DFT results

## NbW (Cmmm), under uniaxial strain of +1.5% in the [010] direction, other dimensions fixed
DFT (PBEsol) results
calculated band-gap energy: 0.00 eV

## TiO2-B, uniaxially strained by +1% along [010]
GFN1-xTB (tight binding) results
calculated band-gap energy: 2.08 eV
experiment: TiO2 (TiO2 (B), C2/m): band gap = 3.0 eV (n-type)

## SnGe2Si3N8 (Pm), +2% uniaxial strain along [010], other dimensions held
DFT (PBE) results
calculated band-gap energy: 2.20 eV

## TiPtSi (F222)
r2SCAN meta-GGA results
calculated band-gap energy: 0.00 eV